First-principles data

| Crystal | Symmetry | System | Theory | Result |
|---|---|---|---|---|
| KRbCl₂ | P4/mmm | +1% axial strain in the [100] direction | r2SCAN | energy relative to the unstrained cell 0.187 meV/atom; uniaxial stress, positive in tension 0.176 GPa |
| WMoO₆ | P4/mmm | (001)-plane biaxial strain: +0.5% | PBEsol | computed smallest direct gap 0.192 eV |